Simulation summary

At the PBEsol level, MgLaAg₂ (P6₃/mmc) shows an electronic density of states near the Fermi level (within about 0.4 eV) of 0.711 states/eV per atom.
At the PBEsol level, the point defect V(Co)× (next to 5 Hf and 3 Zr) in Hf₃ZrCo₄ (R3̄m) (32 atoms per supercell) shows an electronic density of states near the Fermi level (within about 0.4 eV) of 0.982 states/eV per atom, a spin polarization near EF of -0.38 %, a net μ_spin per cell of 6.39 Bohr magnetons and a maximum spin magnetic moment on a single atom of 0.861 Bohr magnetons.
According to vdW-DF3-opt2, BaSbAs₂ (C2/m) has an electronic density of states near the Fermi level (within about 0.4 eV) of 0.189 states/eV per atom.
At the HSE06 level, WIrCo₂ (Ama2) shows an electronic density of states near the Fermi level (within about 0.4 eV) of 0.361 states/eV per atom, a spin polarization near EF of 20.26 % and a maximum spin magnetic moment on a single atom of 1.647 Bohr magnetons.